Computed values

crystal	symmetry	case	functional	remark	result
Ge	-	Vac_Ge–As_Ge pair, net spin 1 μB at charge 0 and 0 μB at charge -1	HISS	the spin is unsure; a lower electronic state was found; from an extrapolated curve; such barriers missed their lab check, and real ones can be far lower	classical activation energy for hole capture at charge -1, from the CC diagram 0.09 eV
β-Si3N4	-	Ti_Si–Mg_Si pair, net spin 0 μB at charge 0 and 1 μB at charge -1, in a metastable form at charge -1	HISS	one vibration describes it poorly; the carrier changes its orbital on the way; such barriers missed their lab check, and real ones can be far lower	classical activation energy for hole capture at charge -1, from the CC diagram 0.29 eV
MgO	-	Pt_Mg center, net spin 1 μB at charge +1 and 2 μB at charge 0	r2SCAN	the carrier changes its orbital on the way; such barriers missed their lab check, and real ones can be far lower	classical electron-capture energy barrier from the crossing of the configuration-coordinate curves, initial charge +1 0.32 eV; E_b (Marcus), electron capture, q = +1 0.39 eV; Marcus-theory energy barrier to hole capture, initial charge 0 0.16 eV
monoclinic ZrO2	P21/c, no. 14	Au_Zr center, net spin 1 μB at charge -2 and 0 μB at charge -3, in a metastable form at charge -3	HISS	the host also self-traps holes; such barriers missed their lab check, and real ones can be far lower	classical activation energy for hole capture at charge -3, from the CC diagram 2.04 eV; Marcus-theory energy barrier to hole capture, initial charge -3 1.33 eV
monoclinic HfO2	P21/c, no. 14	Ta_Hf–Ba_Hf pair, net spin 1 μB at charge +2 and 0 μB at charge +1	HSE06	the host also self-traps holes; from an extrapolated curve; such barriers missed their lab check, and real ones can be far lower	classical activation energy for hole capture at charge +1, from the CC diagram 0.08 eV; Marcus-theory energy barrier to hole capture, initial charge +1 0.11 eV
wurtzite GaN	P63mc	Mg on Ga's site next to a vacancy of Ga, net spin 1 μB at charge +1 and 0 μB at charge 0	HISS	such barriers missed their lab check, and real ones can be far lower	classical electron-capture energy barrier from the crossing of the configuration-coordinate curves, initial charge +1 1.07 eV; E_b (Marcus), electron capture, q = +1 1.09 eV; Marcus-theory energy barrier to hole capture, initial charge 0 0.20 eV
monoclinic Ga2O3	-	Bi_Ga center, on the Ga site with 6 O neighbours at a mean 2.00 Å, net spin 1 μB at charge +1 and 0 μB at charge 0	DD-r2SCAN	such barriers missed their lab check, and real ones can be far lower	classical electron-capture energy barrier from the crossing of the configuration-coordinate curves, initial charge +1 0.68 eV; E_b (Marcus), electron capture, q = +1 0.71 eV
bixbyite In2O3	Ia-3	Y on In's site, on the In site with 6 O neighbours at a mean 2.19 Å, net spin 1 μB at charge +1 and 0 μB at charge 0	HISS	such barriers missed their lab check, and real ones can be far lower	classical electron-capture energy barrier from the crossing of the configuration-coordinate curves, initial charge +1 0.40 eV
wurtzite AlN	P63mc	Mg on Al's site next to a vacancy of Al, net spin 2 μB at charge -2 and 1 μB at charge -3	HISS	the pair isn't bound at some charges; from an extrapolated curve; such barriers missed their lab check, and real ones can be far lower	classical electron-capture energy barrier from the crossing of the configuration-coordinate curves, initial charge -2 1.47 eV; classical activation energy for hole capture at charge -3, from the CC diagram 2.12 eV
Si	-	Cl_i–Se_Si pair, net spin 0 μB at charge +1 and 1 μB at charge 0	DD-r2SCAN	it has rearranged away from the named sites; from an extrapolated curve; such barriers missed their lab check, and real ones can be far lower	classical electron-capture energy barrier from the crossing of the configuration-coordinate curves, initial charge +1 0.20 eV
sinoite (Si2N2O)	-	P_Si center, net spin 0 μB at charge +1 and 1 μB at charge 0	DD-r2SCAN	one charge is never the lowest (negative U); the carrier changes its orbital on the way; from an extrapolated curve; such barriers missed their lab check, and real ones can be far lower	classical electron-capture energy barrier from the crossing of the configuration-coordinate curves, initial charge +1 0.08 eV; E_b (Marcus), electron capture, q = +1 0.09 eV; Marcus-theory energy barrier to hole capture, initial charge 0 1.16 eV
α-quartz SiO2	P3221, no. 154	Zr_Si–S_O pair, net spin 1 μB at charge +3 and 0 μB at charge +2, in a metastable form at charge +3	HSE06	it has rearranged away from the named sites; an unsure charge correction; such barriers missed their lab check, and real ones can be far lower	classical activation energy for hole capture at charge +2, from the CC diagram 0.31 eV; Marcus-theory energy barrier to hole capture, initial charge +2 0.30 eV
θ-Al2O3	-	F_O center, on the O site with 3 Al neighbours at a mean 1.79 Å, net spin 0 μB at charge +1 and 1 μB at charge 0, in a metastable form at charge +1	HSE06	one charge is never the lowest (negative U); from an extrapolated curve; such barriers missed their lab check, and real ones can be far lower	classical electron-capture energy barrier from the crossing of the configuration-coordinate curves, initial charge +1 0.35 eV; E_b (Marcus), electron capture, q = +1 0.36 eV; Marcus-theory energy barrier to hole capture, initial charge 0 1.15 eV
Cu2O	Pn-3m	Mg on Cu's site, net spin 0 μB at charge +1 and 1 μB at charge 0	DD-r2SCAN	it has rearranged away from the named sites; from an extrapolated curve; such barriers missed their lab check, and real ones can be far lower	classical electron-capture energy barrier from the crossing of the configuration-coordinate curves, initial charge +1 0.78 eV
4H-SiC	-	Cl_C–As_Si pair, on the hexagonal site of Si and the quasi-cubic site of C, net spin 1 μB at charge +3 and 0 μB at charge +2	r2SCAN	the pair isn't bound at some charges; such barriers missed their lab check, and real ones can be far lower	classical activation energy for hole capture at charge +2, from the CC diagram 0.00 eV; Marcus-theory energy barrier to hole capture, initial charge +2 0.00 eV
anatase TiO2	I41/amd, no. 141	N_O center, net spin 0 μB at charge +1 and 1 μB at charge 0, in a metastable form at charge +1	HISS	one charge is never the lowest (negative U); a lower electronic state was found; the host also self-traps holes; such barriers missed their lab check, and real ones can be far lower	classical activation energy for hole capture at charge 0, from the CC diagram 0.00 eV; Marcus-theory energy barrier to hole capture, initial charge 0 0.00 eV
HfZrO4	Pc, no. 7	N_O center, on the O site with 2 Hf + 2 Zr neighbours at a mean 2.19 Å, and after taking an electron on the O site with 2 Hf + 2 Zr neighbours at a mean 2.19 Å, net spin 0 μB at charge +5 and 1 μB at charge +4, in a metastable form at charge +4	HISS	it has rearranged away from the named sites; one charge is never the lowest (negative U); an unsure charge correction; the carrier changes its orbital on the way; a lower structure may be missing; the host also self-traps holes; such barriers missed their lab check, and real ones can be far lower	classical activation energy for hole capture at charge +4, from the CC diagram 2.50 eV; Marcus-theory energy barrier to hole capture, initial charge +4 1.70 eV
InP	-	Cr_In center, net spin 2 μB at charge +1 and 3 μB at charge 0	r2SCAN	may be a broken-symmetry spin state; from an extrapolated curve; such barriers missed their lab check, and real ones can be far lower	classical electron-capture energy barrier from the crossing of the configuration-coordinate curves, initial charge +1 0.35 eV
hexagonal BN	-	Al_B center, net spin 0 μB at charge 0 and 1 μB at charge -1	DD-r2SCAN	one charge is never the lowest (negative U); one vibration describes it poorly; from an extrapolated curve; such barriers missed their lab check, and real ones can be far lower	classical electron-capture energy barrier from the crossing of the configuration-coordinate curves, initial charge 0 0.08 eV; E_b (Marcus), electron capture, q = 0 0.10 eV; Marcus-theory energy barrier to hole capture, initial charge -1 2.49 eV
hexagonal La2O3	P-3m1	Co on La's site, net spin 2 μB at charge -2 and 1 μB at charge -3	HISS	it has rearranged away from the named sites; a lower electronic state was found; a real capture probably passes through an excited state; such barriers missed their lab check, and real ones can be far lower	classical electron-capture energy barrier from the crossing of the configuration-coordinate curves, initial charge -2 0.17 eV; E_b (Marcus), electron capture, q = -2 0.17 eV
GaP	-	As_Ga center, net spin 0 μB at charge 0 and 1 μB at charge -1	DD-r2SCAN	the carrier changes its orbital on the way; such barriers missed their lab check, and real ones can be far lower	classical electron-capture energy barrier from the crossing of the configuration-coordinate curves, initial charge 0 0.04 eV
rutile SnO2	-	substitutional vanadium impurity at the tin site, net spin 0 μB at charge +1 and 1 μB at charge 0	r2SCAN	such barriers missed their lab check, and real ones can be far lower	classical electron-capture energy barrier from the crossing of the configuration-coordinate curves, initial charge +1 0.02 eV; E_b (Marcus), electron capture, q = +1 0.02 eV; classical activation energy for hole capture at charge 0, from the CC diagram 0.00 eV; Marcus-theory energy barrier to hole capture, initial charge 0 0.00 eV
zinc-blende GaAs	F-43m	Cl on As's site, net spin 1 μB at charge +1 and 0 μB at charge 0	DD-r2SCAN	one charge is never the lowest (negative U); one vibration describes it poorly; such barriers missed their lab check, and real ones can be far lower	classical electron-capture energy barrier from the crossing of the configuration-coordinate curves, initial charge +1 0.23 eV
tetragonal SrTiO3	I4/mcm, no. 140	Cr_Ti center, net spin 2 μB at charge 0 and 3 μB at charge -1	r2SCAN	the carrier changes its orbital on the way; depends on the cell's size; may include a distortion of the host itself; from an extrapolated curve; such barriers missed their lab check, and real ones can be far lower	classical activation energy for hole capture at charge -1, from the CC diagram 0.00 eV
rutile GeO2	P42/mnm, no. 136	Vac_O center, net spin 0 μB at charge +2 and 1 μB at charge +1	HISS	one charge is never the lowest (negative U); such barriers missed their lab check, and real ones can be far lower	classical activation energy for hole capture at charge +1, from the CC diagram 0.83 eV
rhombohedral perovskite LaAlO3	-	Mg_Al center, net spin 3 μB at charge +2 and 2 μB at charge +1	HISS	from an extrapolated curve; such barriers missed their lab check, and real ones can be far lower	classical electron-capture energy barrier from the crossing of the configuration-coordinate curves, initial charge +2 2.40 eV; Marcus-theory energy barrier to hole capture, initial charge +1 0.15 eV
ZnTe	-	Sn_Zn center, net spin 0 μB at charge +2 and 1 μB at charge +1	HSE06	from an extrapolated curve; such barriers missed their lab check, and real ones can be far lower	classical electron-capture energy barrier from the crossing of the configuration-coordinate curves, initial charge +2 1.08 eV
monoclinic InGaZnO4	P2/m, no. 10	Vac_Ga–Zn_Ga pair, with its cations ordered, net spin 0 μB at charge -2 and 1 μB at charge -3, in a metastable form at charge -2	DD-r2SCAN	one charge is never the lowest (negative U); may be a broken-symmetry spin state; the pair isn't bound at some charges; the carrier changes its orbital on the way; from an extrapolated curve; such barriers missed their lab check, and real ones can be far lower	classical activation energy for hole capture at charge -3, from the CC diagram 0.18 eV
tetragonal HfSiO4	I41/amd, no. 141	Sc_Hf center, net spin 1 μB at charge 0 and 0 μB at charge -1	HSE06	the same atoms are lower as another defect; from an extrapolated curve; such barriers missed their lab check, and real ones can be far lower	classical activation energy for hole capture at charge -1, from the CC diagram 0.10 eV; Marcus-theory energy barrier to hole capture, initial charge -1 0.13 eV